| formula | system | method | remark | result |
|---|---|---|---|---|
| amorphous mixed oxide of indium, gallium and zinc in the atomic proportions 3:1:2 | Zn atom (bonded to 4 O at 1.88 to 2.22 Å), defect-free, quenched sample 2 | r2SCAN meta-GGA | such values missed their lab check; a learned potential made the glass; the sign means little, as η is near 1 | ⁶⁷Zn quadrupole coupling constant (C_Q) -29.8 MHz; quadrupolar asymmetry parameter η_Q 0.91 |
| amorphous In-Ga-Zn oxide (In:Ga:Zn = 1:1:4) | Zn atom (bonded to 4 O at 1.92 to 2.08 Å), defect-free, quenched sample 2 | r2SCAN with semicore states | such values missed their lab check; a learned potential made the glass | ⁶⁷Zn quadrupole coupling constant (C_Q) 31.2 MHz |
| amorphous mixed oxide of indium, gallium and zinc in the atomic proportions 4:1:1 | Zn atom (bonded to 5 O at 1.94 to 2.28 Å), defect-free, quenched sample 1 | HSE06 on r2SCAN geometries | such values missed their lab check; a learned potential made the glass | ⁶⁷Zn quadrupole coupling constant (C_Q) -33.9 MHz |
| InGaZnO4 quenched into the amorphous state at 270 K ps⁻¹ | Zn atom (bonded to 4 O; to 5 O without the defect; 2.67 Å from the defect) at an O vacancy (charge +2; the missing O was bonded to 2 In and 2 Zn; nearest metals In at 2.2 Å, In at 2.4 Å, Zn at 2.7 Å, Zn at 2.9 Å and Zn at 3.1 Å) | HSE06 on r2SCAN geometries | such values missed their lab check; a learned potential made the glass | ⁶⁷Zn quadrupole coupling constant (C_Q) -14.7 MHz |
| amorphous mixed oxide of indium, gallium and zinc in the atomic proportions 5:1:6 | Zn atom (bonded to 4 O; 3.55 Å from the defect) at an O vacancy (charge 0; the missing O was bonded to 2 In and 2 Zn; nearest metals In at 1.4 Å, Zn at 2.2 Å, Zn at 2.6 Å, Zn at 2.6 Å and In at 2.7 Å) | LAK on r2SCAN geometries | such values missed their lab check; a learned potential made the glass | ⁶⁷Zn quadrupole coupling constant (C_Q) 11.5 MHz |
| amorphous In-Ga-Zn oxide (In:Ga:Zn = 1:1:2) | Zn atom (bonded to 4 O at 1.97 to 2.02 Å), defect-free, quenched sample 5 | r2SCAN meta-GGA | such values missed their lab check; a learned potential made the glass | ⁶⁷Zn quadrupole coupling constant (C_Q) -10.6 MHz; quadrupolar asymmetry parameter η_Q 0.56 |
| In-Zn-O in the amorphous phase (In:Zn at. ratio 1:1) | Zn atom (bonded to 4 O at 1.95 to 2.16 Å), defect-free, quenched sample 3 | r2SCAN meta-GGA | such values missed their lab check; a learned potential made the glass | ⁶⁷Zn quadrupole coupling constant (C_Q) 50.3 MHz; quadrupolar asymmetry parameter η_Q 0.45 |
| amorphous In-Ga-Zn oxide (In:Ga:Zn = 1:2:1) | Zn atom (bonded to 4 O at 1.87 to 2.26 Å), defect-free, quenched sample 4 | LAK on r2SCAN geometries | such values missed their lab check; a learned potential made the glass | ⁶⁷Zn quadrupole coupling constant (C_Q) 40.3 MHz |